## Y<sub>4</sub>AuBiSe<sub>2</sub> (P2/m, no. 10)
r²SCAN+rVV10 results
permittivity at 633 nm (ε1): 2.9
permittivity at 633 nm (ε2): 7.1